Within TPSSh, InGa2NAsP (Pm) (Pm-ordered, unlike-pair fraction 56%) (remark: doubtful: it includes the strain energy of another functional's geometry) is found to have a relative energy vs. the Pm ordering with 67% heteroatomic pairs of -1.398 meV/atom.